Calculations on Mg2CdZnS4 [P1] with GGA-PBEsol (remark: doubtful: it relaxed to a cell whose proportions differ from the given one's by over 8%) yield an energy relative to the R3m order of -10.25 meV/atom.
Calculations on tetragonal HgSe2Zn [No. 115] (Pm order with 67% unlike pairs) with r2SCAN meta-GGA yield an energy relative to the R3m order of -16.25 meV/atom.
With GGA-PBEsol, we obtain for monoclinic K3SeTaTe3 [No. 8] (Cm order with 50% unlike pairs) an energy relative to the R3m order of -0.350 meV/atom.
Calculations on Bi3SbTe6 [R-3m] (R-3m order with 17% unlike pairs) with r2SCAN meta-GGA (remark: doubtful: it includes the strain energy of another functional's geometry) yield an energy relative to the R3m order of -0.047 meV/atom.
With DFT-LDA, we obtain for rhombohedral Be3STe3Zn [No. 160] (Cm order with 50% unlike pairs) (remark: doubtful: it includes the strain energy of another functional's geometry) an energy relative to the R3m order of 0.032 meV/atom.
Calculations on AgInSe2 [P1] with HSE06 hybrid DFT (remark: doubtful: it includes the strain energy of another functional's geometry) yield an energy relative to the R3m order of -38.46 meV/atom.
Calculations on rhombohedral CrNbTaTiW4 [No. 166] (R-3m order with 0% unlike pairs) with MACE-MPA-0 (machine-learned potential) yield an energy relative to the R3m order of 1.970 meV/atom.
With HSE06 hybrid DFT, we obtain for NbCo3NiAg [Cm] (Cm order with 42% unlike pairs) (remark: doubtful: it includes the strain energy of another functional's geometry) an energy relative to the R3m order of -13.97 meV/atom.
With r2SCAN+SOC, we obtain for monoclinic RaSSrTe [No. 11] (Pm order with 50% unlike pairs) (remark: doubtful: it includes the strain energy of another functional's geometry) an energy relative to the R3m order of -2.764 meV/atom.
Calculations on rhombohedral BeS3TeZn3 [No. 160] (Cm order with 50% unlike pairs) with PET-MAD-S 1.6 (machine-learned potential) yield an energy relative to the R3m order of 0.449 meV/atom.
Calculations on monoclinic Au2InSn [No. 8] with GGA-PBEsol (remark: doubtful) yield an energy relative to the R3m order of 19.27 meV/atom.
Calculations on cubic AsIn2Sb [No. 216] with MS1 (remark: doubtful: it includes the strain energy of another functional's geometry) yield an energy relative to the R3m order of 0.109 meV/atom.